- monoclinic Re2BrCl8 (No. 12): r²SCAN+rVV10 net moment 0.00 μB/atom
- triclinic V3Mo(PO4)6 (No. 1): r²SCAN+U bulk modulus 62 GPa
- trigonal La2NiPd3Ga2 (No. 156): r²SCAN width of hyperbolic range 0.00 eV, mean interband ε2 from 800 to 2500 nm 27
- Sr6Ag3Ge5 (Cm): r²SCAN mean Bader charge (Sr) 1.34 e, mean Bader charge (Ag) -0.61 e, mean Bader charge (Ge) -1.24 e